Simulation summary

Ge2PtZr [Pmma, no. 51]; MACE-MPA-0 (machine-learned potential); VRH shear modulus G 47.65 GPa; E_VRH 126.7 GPa; highest Gamma-point phonon wavenumber of the calculated cell 215.1 cm-1; VRH Poisson's ratio 0.329; polycrystalline longitudinal sound velocity 4.303 km s⁻¹; isotropic aggregate V_S 2.171 km s⁻¹
ReSi4V [C2/m, no. 12]; PET-OMat-S (machine-learned potential); VRH shear modulus G 166.3 GPa; E_VRH 393.8 GPa
ordered Cd0.2Zn0.8S0.6Te0.4 [R3m, no. 160]; Stillinger-Weber (force field); VRH shear modulus G 35.97 GPa; E_VRH 95.31 GPa; elastic tensor component C11 161.7 GPa; elastic tensor component C12 76.80 GPa; elastic tensor component C13 56.85 GPa; elastic tensor component C33 125.0 GPa
Al4InN10Sc4Y [P-1, no. 2]; PET-OMAD-S (machine-learned potential); VRH shear modulus G 135.4 GPa; E_VRH 329.5 GPa; highest Gamma-point phonon wavenumber of the calculated cell 678.5 cm-1; ΔH_mix relative to YSc2Al2N5 (C2/m) and InSc2Al2N5 (C2/m) -1.163 meV per atom
Rb3B2Ta3O12 [P-62m]; SevenNet-l3i5+D3(BJ) (machine-learned potential); VRH shear modulus G 72.90 GPa; E_VRH 189.6 GPa; elastic tensor component C11 310.7 GPa; elastic tensor component C12 120.4 GPa; elastic tensor component C13 63.86 GPa; elastic tensor component C33 312.9 GPa
GeSiO4 [Cmmm]; rigid-ion Morse (force field); VRH shear modulus G 150.4 GPa; E_VRH 385.7 GPa; VRH Poisson's ratio 0.282; polycrystalline longitudinal sound velocity 9.816 km s⁻¹; isotropic aggregate V_S 5.409 km s⁻¹; θ_D from elastic constants 867.1 K
MgZn2S2Se [I-4m2]; PET-OMat-S (machine-learned potential); VRH shear modulus G 26.03 GPa; E_VRH 68.15 GPa; elastic tensor component C11 103.3 GPa; elastic tensor component C12 27.23 GPa; elastic tensor component C13 48.30 GPa; elastic tensor component C33 80.87 GPa
Rb4PbCl6 [R-3c]; PET-MAD-S 1.6+D3(BJ) (machine-learned potential); VRH shear modulus G 9.05 GPa; E_VRH 23.12 GPa; elastic tensor component C11 25.84 GPa; elastic tensor component C12 12.56 GPa; elastic tensor component C13 11.62 GPa; elastic tensor component C33 33.71 GPa
ordered Ba0.5Sr0.5ZrO3 [Fm-3m, no. 225]; MACE-MPA-0 (machine-learned potential); VRH shear modulus G 86.69 GPa; E_VRH 218.8 GPa; highest Gamma-point phonon wavenumber of the calculated cell 779.7 cm-1; VRH Poisson's ratio 0.262; polycrystalline longitudinal sound velocity 6.968 km s⁻¹; isotropic aggregate V_S 3.958 km s⁻¹
Bi2FeO6Sc [R3, no. 146]; PBEsol (remark: not the ground state); VRH shear modulus G 43.04 GPa; E_VRH 114.3 GPa; elastic tensor component C11 216.4 GPa; elastic tensor component C12 123.6 GPa; elastic tensor component C13 57.98 GPa; elastic tensor component C33 136.2 GPa
ordered Al0.25In0.75Sb0.25As0.75 [R3m, no. 160]; PBEsol; VRH shear modulus G 24.55 GPa; E_VRH 63.86 GPa; highest Gamma-point phonon wavenumber of the calculated cell 314.3 cm-1; ΔH_mix relative to AlIn3As4 (P-43m) and AlIn3Sb4 (P-43m) 18.95 meV per atom; VRH Poisson's ratio 0.300; hardness (Vickers, empirical estimate) 3.708 GPa
NiRu3 [Pm-3m]; PET-OMat-S (machine-learned potential); VRH shear modulus G 141.7 GPa; E_VRH 361.5 GPa; highest Gamma-point phonon wavenumber of the calculated cell 198.1 cm-1; mixing energy relative to Ni and Ru in the Fm-3m structure 102.6 meV per atom; VRH Poisson's ratio 0.276; polycrystalline longitudinal sound velocity 6.323 km s⁻¹
MoSeTe [R3m, no. 160]; PET-OMAD-S+D3(BJ) (machine-learned potential); VRH shear modulus G 51.88 GPa; E_VRH 130.2 GPa; elastic tensor component C11 213.0 GPa; elastic tensor component C12 25.39 GPa; elastic tensor component C13 38.89 GPa; elastic tensor component C33 168.3 GPa
SrPbTi2O6 [Fm-3m]; SevenNet-0 (machine-learned potential); VRH shear modulus G 91.58 GPa; E_VRH 232.1 GPa; highest Gamma-point phonon wavenumber of the calculated cell 784.1 cm-1; VRH Poisson's ratio 0.267; polycrystalline longitudinal sound velocity 6.649 km s⁻¹; isotropic aggregate V_S 3.749 km s⁻¹
GeMg2O6Ti [R3, no. 146]; SevenNet-0 (machine-learned potential); VRH shear modulus G 75.06 GPa; E_VRH 195.0 GPa; highest Gamma-point phonon wavenumber of the calculated cell 673.9 cm-1; ΔH_mix relative to MgGeO3 (R32) and MgTiO3 (R32) 5.389 meV per atom
ordered In0.5Ga0.5Sb [Pmn21, no. 31]; PBE (remark: doubtful); VRH shear modulus G 21.28 GPa; E_VRH 54.27 GPa; VRH Poisson's ratio 0.275; hardness (Vickers, empirical estimate) 3.213 GPa; polycrystalline longitudinal sound velocity 3.578 km s⁻¹; isotropic aggregate V_S 1.993 km s⁻¹